CaMgAl2 (Fm-3m) was studied in SevenNet-l3i5 (machine-learned potential), where its lowest zone-centre optic mode frequency (negative when imaginary) equals 189.7 cm^-1. Within PBEsol, Mg2Be2Se3Te (R3m, #160) (under uniaxial strain of -2% in the [1-100] direction) is found to have a lowest zone-centre optic mode frequency (negative when imaginary) of 18.75 cm^-1. RhAg5 (P4/mmm) was studied in HSEsol, where its lowest zone-centre optic mode frequency (negative when imaginary) equals 54.53 cm^-1. MgGaInO4 (Imma, #74) was studied in PET-OMat-S (machine-learned potential), where its lowest zone-centre optic mode frequency (negative when imaginary) equals 92.35 cm^-1, its lattice thermal conductivity (κ_xx + κ_yy + κ_zz)/3 at 300 K equals 12.07 W/m-K and its mean κ_lat of the monoisotopic crystal at T = 300 K equals 12.12 W/m-K. Mg3N2 (R-3c, #167) (pressurized to 16 GPa) was studied in r²SCAN, where its lowest zone-centre optic mode frequency (negative when imaginary) equals 247.0 cm^-1, its lattice thermal conductivity (κ_xx + κ_yy + κ_zz)/3 at 300 K equals 26.16 W/m-K, its κ_lat ⊥ c at 300 K equals 25.63 W/m-K, its lattice contribution to the c-axis thermal conductivity at 300 K equals 27.21 W/m-K and its mean κ_lat of the monoisotopic crystal at T = 300 K equals 27.49 W/m-K. NiInF6 (R-3, #148) (under uniaxial strain of +1.5% in the [0001] direction) was studied in PBEsol (remark: doubtful), where its lowest zone-centre optic mode frequency (negative when imaginary) equals -76.43 cm^-1. Within vdW-DF-cx, chalcopyrite CuBSe2 (I-42d) is found to have a lowest zone-centre optic mode frequency (negative when imaginary) of 61.11 cm^-1. InNaGeF6 (P312, #149) was studied in PET-MAD-S 1.6 (machine-learned potential), where its lowest zone-centre optic mode frequency (negative when imaginary) equals 37.13 cm^-1. Within HSE06, CuTi3 (Immm, #71) (remark: doubtful: it relaxed to a cell whose proportions differ from the given one's by over 8%) is found to have a lowest zone-centre optic mode frequency (negative when imaginary) of 72.20 cm^-1. GeS2 (I-42d, #122) (under uniaxial strain of -2.4% in the [110] direction) was studied in PBEsol, where its lowest zone-centre optic mode frequency (negative when imaginary) equals 88.09 cm^-1. LaYMo2N6 (Pm) (+2.4% uniaxial strain along [001], other dimensions held) was studied in r²SCAN, where its lowest zone-centre optic mode frequency (negative when imaginary) equals 47.55 cm^-1, its one-third of the trace of the high-frequency dielectric tensor equals 7.208 and its mean long-wavelength refractive index equals 2.685. HgCd4Te5 (R3m, #160) was studied in Stillinger-Weber (force field), where its lowest zone-centre optic mode frequency (negative when imaginary) equals 26.90 cm^-1.